Calculated properties

When MgAl2GeO6 (No. 148) is calculated with PBEsol, the hole mass (harmonic mean over directions) is 2.187 m_e, the shear modulus (Hill average) is 87.51 GPa, the Young's modulus (Hill average) is 217.7 GPa, the elastic constant C11 is 399.3 GPa and the elastic constant C12 is 112.0 GPa.

We ran HSE06 on pyrite-type platinum pernitride ((001) in-plane biaxial strain of +1.6%) and found that its calculated band gap is 2.33 eV.

When CaZn2Bi2 (No. 164) is calculated with BEEF-vdW, the lowest optical phonon at the zone centre (negative if imaginary) is 31.17 cm⁻¹.

We ran rev-vdW-DF2 on CuSnBi (I4mm) and found that its density of states within about 0.2 eV of the Fermi level is 0.447 states/eV per atom.